We ran revPBE+D3(BJ) on GaAlB₂N₄ (P3m1) (under 8 GPa pressure) and found that its DOS near EF (about ±0.2 eV) is 0.379 states/eV per atom. When Cu₃Au₅ (I4/mmm) (uniaxial strain ∥ [110]: -1.6%) is calculated with MACE-MPA-0 (machine-learned potential), the V/N is 16 A^3/atom.